Calculated properties

Crystal	Case	Method	Remark	Transition level above valence band of amorphous Si3N4 (0/-1) [eV]
O vacancy with added N near the interface of SiO2 on Si3N4	in the amorphous Si<sub>3</sub>N<sub>4</sub>, 0.2 Å away from interface 1	HSE	one site in one model; this method missed its lab check	1.32